Simulation summary

We ran DFT-LDA on CuRh [P4/mmm, No. 123] (remark: doubtful: it includes the strain energy of another functional's geometry) and found that its energy of mixing from Rh and Cu in the Fm-3m structure is 170.9 meV/atom.